Computed values

Ga3PAsBi [Imm2] by PET-OMAD-S (machine-learned potential) => lowest optical phonon at the zone centre (negative if imaginary) 46.05 cm⁻¹, mean lattice thermal conductivity at 300 K 7.537 W/(m K), mean lattice thermal conductivity at 300 K with a single isotope of each element 7.597 W/(m K)
TaNb2Cr2Mo [#65] by MACE-MPA-0 (machine-learned potential) (remark: without LO-TO splitting) => highest zone-center phonon frequency 247 cm⁻¹
Ba5SrS2Se4 [#12] by r2SCAN => volume 34.5 Å³ per atom
Sc4Se3O4 [#38] by r2SCAN => volume 15.3 Å³ per atom
beta1-Cu3Al, +1% biaxial strain in the (111) plane by PET-OMat-S (machine-learned potential) => volume 12.6 Å³ per atom
LiNbO3-type zinc metagermanate by AFQMC => cohesive energy 4.488 eV/atom
AgAuBr2Cl2 [#2] by LDA => calculated smallest direct gap 0.313 eV
Cu3In3SiSe8 [#81] by r2SCAN => volume 24.7 Å³ per atom
ThO2 [Fm-3m], -2.25% uniaxial strain along [111], other dimensions held by PBEsol => energy relative to the unstrained cell 7.779 meV/atom, uniaxial stress, positive in tension -7.528 GPa
RuCo5 [#65] by PBEsol => formation energy 0.13 eV per atom
NiAuIn2 [R3m] by OFR2 (remark: doubtful: it includes the strain energy of another functional's geometry) => formation energy 0.08 eV per atom
MgHfAs2 [R-3m] by PBEsol => volume 20.1 Å³ per atom
Mg2C3 [C2/m], +3.6% uniaxial strain along [001], other dimensions held by r2SCAN => calculated smallest direct gap 2.255 eV
Ti2Ni2Pd [#12] by PET-OMat-S (machine-learned potential) => formation energy -0.42 eV per atom
HfTiMoZn [#99] by PET-OMat-S (machine-learned potential) => lowest optical phonon at the zone centre (negative if imaginary) 97.13 cm⁻¹
Ti2V3Ni [#166] by PBEsol => lowest optical phonon at the zone centre (negative if imaginary) 154.1 cm⁻¹